Computed values

Al in place of Hf paired with a vacancy of O at the 180° domain wall on (110) in polar orthorhombic (Pca21) HfO2, with the tetragonal pattern reversed and the polar layers in register, charge +1, defect at (0, 0, 0) and (0.25, -0.25, 0.25) of the non-polar parent's cell, 3-fold O site, one defect per 73 Å² of wall, wall moving with oxygen crossing the cation plane by LDA on r2SCAN+rVV10 geometries (remark: not checked against measurements; depends on the cell's width) => barrier to domain-wall motion in the defect-free reference, same wall area 0.271 eV
amorphous mixed oxide of indium, gallium and zinc in the atomic proportions 3:1:1, H atom (of a hydroxyl; nearest O at 0.981 and 1.73 Å; its O has In at 2.23 Å (which has 6 O), In at 2.31 Å (6 O), In at 2.32 Å (7 O)) at interstitial H (charge -1; as a hydroxyl; nearest metals In at 2.5 Å, In at 2.6 Å, In at 2.7 Å, Zn at 2.8 Å and In at 2.8 Å) by HSE06 on r2SCAN geometries (remark: such values missed their lab check, which had only other elements; a learned potential made the glass; metals trap two of the electrons, and in HSE06 such forms are almost never as stable as charge +1; includes a lasting rearrangement of the glass) => ²H quadrupole coupling constant C_Q 0.242 MHz, η (EFG) 0.01
reactant complex of the gas-phase ligand exchange Pt(acac)2 + Zn(C2H5)2 → Pt(C2H5)(acac) + Zn(C2H5)(acac), singlet; acac: acetylacetonate by ωB97M-V//ωB97X-D3(BJ) (remark: not checked against measurements) => relative enthalpy at 298 K (vs. separated reactants) -58.1 kJ/mol
cyclo[C(CC)CHCHCHCHCH]* + O* → cyclo[C(CC)CCHCHCHCH]* + OH* on Ru(10-15) by r2SCAN+rVV10//rev-vdW-DF2 (remark: not checked against measurements) => reaction energy with each species adsorbed separately 0.42 eV